Calculated properties

1. FeRhPtGa (I-4m2): r2SCAN + SOC MCA constant -5.81 MJ/m³, magnetic anisotropy energy (MAE) -2.0 meV per magnetic atom, spin magnetization 0.86 T
2. CaLa5Zn6 (Cmmm): r²SCAN density of states at the Fermi level 0.90 per eV per atom
3. Co15O28 (P-1): r2SCAN+U electron DOS effective mass 9.2 m0, effective conduction band density of states (300 K) 7e+20 cm^-3, energy separation to the next conduction band of the same spin 0.00 eV, effective mass of a hole (m*h) 45 m0, mdh* 20 m0, effective density of states in the valence band at 300 K 2.2e+21 cm^-3
4. Mg2CoI6 (P-31m): r2SCAN+U+rVV10 magnitude of ms(Co) with SOC 2.64 Bohr magnetons
5. Cs3AuCl (P21/m): r2SCAN+rVV10 number of electrons outside the atoms per formula unit 0.12
6. BaCu(PO4)F (P2_12_12_1): r²SCAN barium 5p occupation number per atom 6.0, mean energy of the filled barium 5p states measured from the valence band edge -11.19 eV, copper 3d occupation number per atom 9.2, mean energy of the filled copper 3d states measured from the valence band edge -2.27 eV, phosphorus 3p occupation number per atom 1.1, mean energy of the filled phosphorus 3p states measured from the valence band edge -5.95 eV
7. SrCaNi4Sn2 (P-6m2): r²SCAN theoretical band gap with SOC 0.00 eV
8. LaSnS (P4/nmm): r2SCAN+rVV10 400–700 nm absorption cross section per volume of a sphere in water in the small-particle limit 23 μm²/μm³, 700–1350 nm absorption cross section per volume of a sphere in water in the small-particle limit 5.8 μm²/μm³